- Ce2O2Se in P-3m1: DFT (r2SCAN) density 6.52 g/cm³, cohesive energy 6.55 eV/atom
- CsRbMgCd₂Te₄ in Pbam, orthorhombic: r2SCAN+rVV10 density 4.91 g/cm³, energy above competing phases 2 meV/atom, cohesive energy 2.75 eV/atom
- SrLaC₄ (strontium lanthanum carbide) in P4/mmm, tetragonal: DFT (r2SCAN) density 4.27 g/cm³, cohesive energy 6.23 eV/atom, states at Fermi level 0.25 per eV per atom
- PdTe₄ (palladium telluride) in Pmna, orthorhombic: r2SCAN+rVV10 density 7.29 g/cm³, energy above competing phases 69 meV/atom, cohesive energy 3.03 eV/atom, states at Fermi level 0.38 per eV per atom
- NbTe₃I in C2/c, monoclinic: r2SCAN+rVV10 density 5.96 g/cm³, energy above competing phases 37 meV/atom, cohesive energy 3.55 eV/atom
- Ca2Pd3Zn in R-3m: DFT (r2SCAN) density 6.90 g/cm³, energy above competing phases -36 meV/atom, cohesive energy 3.72 eV/atom, states at Fermi level 0.30 per eV per atom
- Be₁₂SiB₆ in Cm, monoclinic: DFT (PBEsol) density 2.25 g/cm³, states at Fermi level 0.13 per eV per atom
- Li₃GeAs₃Te₇ in R3, rhombohedral: DFT (r2SCAN) density 5.35 g/cm³, energy above competing phases 42 meV/atom, cohesive energy 2.72 eV/atom
- RbLi₂I₂Br in Pmn2₁, orthorhombic: r2SCAN+rVV10 density 3.33 g/cm³, energy above competing phases 50 meV/atom, cohesive energy 2.97 eV/atom
- HfSn₄Ta₃S₈ (hafnium tin tantalum sulfide) in P6₃/mmc, hexagonal: r2SCAN+rVV10 density 7.15 g/cm³, energy above competing phases 60 meV/atom, cohesive energy 5.40 eV/atom, states at Fermi level 0.36 per eV per atom
- CoGe (cobalt germanide) in Pnma, orthorhombic: DFT (r2SCAN) density 8.36 g/cm³, energy above competing phases -84 meV/atom, cohesive energy 4.39 eV/atom; vs expt.: CoGe (Ni3Sn4 type, C2/m): density 8.24 g/cm³ (pycnometric)
- Cs₂Cd₃SnSe₆ (cesium cadmium tin selenide) in C2/c, monoclinic: r2SCAN+rVV10 density 4.99 g/cm³, energy above competing phases 2 meV/atom, cohesive energy 3.03 eV/atom
- MgAl₂SiP₄ in Pmn2₁, orthorhombic: r2SCAN+rVV10 density 2.32 g/cm³, energy above competing phases 7 meV/atom, cohesive energy 4.15 eV/atom
- PtSe₂ (platinum selenide) in R-3m, rhombohedral: r2SCAN+D4 density 8.56 g/cm³, energy above competing phases 7 meV/atom; vs expt.: PtSe2 (P-3m1): density 9.53 g/cm³
- BaPdP (barium palladium phosphide) in P2₁/c, monoclinic: r2SCAN+rVV10 density 6.12 g/cm³, energy above competing phases 9 meV/atom, cohesive energy 4.51 eV/atom
- Ir2Sb3 in P63/mmc: DFT (PBEsol) density 11.87 g/cm³, energy above competing phases 198 meV/atom, states at Fermi level 0.44 per eV per atom
- LaInTi₂O₆ (lanthanum indium titanium oxide) in Fm-3m, cubic: hybrid DFT (HSE06) density 6.16 g/cm³, energy above competing phases 223 meV/atom
- TaWMo₂ intermetallic in Fm-3m, cubic: DFT (r2SCAN) density 14.31 g/cm³, energy above competing phases 3 meV/atom, cohesive energy 6.92 eV/atom, states at Fermi level 0.47 per eV per atom
- ZrNbC2 in P4/mmm: DFT (r2SCAN) density 7.13 g/cm³, energy above competing phases 40 meV/atom, cohesive energy 7.64 eV/atom, states at Fermi level 0.29 per eV per atom
- SrPtAg₄ intermetallic in P-6m2, hexagonal: DFT (PBEsol) density 9.84 g/cm³, energy above competing phases 40 meV/atom, states at Fermi level 0.28 per eV per atom
- MgTi₂N₃ (magnesium titanium nitride) in C2/m, monoclinic: DFT (r2SCAN) density 4.68 g/cm³, energy above competing phases -1 meV/atom, cohesive energy 5.94 eV/atom, states at Fermi level 0.29 per eV per atom
- KH in Cmcm: DFT (r2SCAN) density 1.59 g/cm³, energy above competing phases 48 meV/atom, cohesive energy 1.84 eV/atom; vs expt.: KH (Fm-3m): density 1470 kg/m³ (298 K), cohesive energy 1.89 eV per atom
- Lu2IrIn in Fm-3m: r2SCAN+rVV10 density 13.02 g/cm³, energy above competing phases 129 meV/atom, cohesive energy 5.54 eV/atom, states at Fermi level 0.45 per eV per atom
- CsNaCaI₃Br in Pnma, orthorhombic: DFT (r2SCAN) density 3.81 g/cm³, energy above competing phases 26 meV/atom, cohesive energy 3.10 eV/atom
- AgNbO3 in R3c: LAK density 6.45 g/cm³; vs expt.: AgNbO3 (perovskite type): density 6.782 g/cm³ (X-ray cell volume)
- Sc2GeSi in Amm2: r2SCAN+rVV10 density 4.30 g/cm³, energy above competing phases 8 meV/atom, cohesive energy 5.23 eV/atom, states at Fermi level 0.45 per eV per atom
- Ge₃SiS₈ in P-4m2, tetragonal: r2SCAN+rVV10 density 3.18 g/cm³, energy above competing phases 38 meV/atom, cohesive energy 3.92 eV/atom
- ThRhPd2 in Cmcm: r2SCAN+rVV10 density 12.78 g/cm³, energy above competing phases 34 meV/atom, cohesive energy 6.11 eV/atom, states at Fermi level 0.62 per eV per atom
- MoO2F in Imma: DFT (r2SCAN) density 4.27 g/cm³, energy above competing phases -33 meV/atom, cohesive energy 5.41 eV/atom, states at Fermi level 0.28 per eV per atom
- GaSi₄As in P6₃mc, hexagonal: r2SCAN+rVV10 density 3.41 g/cm³, energy above competing phases 39 meV/atom, cohesive energy 4.33 eV/atom
- HgSn₂As₂ (mercury tin arsenide) in R-3m, rhombohedral: r2SCAN+rVV10 density 7.70 g/cm³, energy above competing phases 93 meV/atom, cohesive energy 2.74 eV/atom, states at Fermi level 0.29 per eV per atom
- Na₄C₄As in R-3m, rhombohedral: DFT (r2SCAN) density 2.08 g/cm³, energy above competing phases 59 meV/atom, cohesive energy 4.37 eV/atom, states at Fermi level 0.23 per eV per atom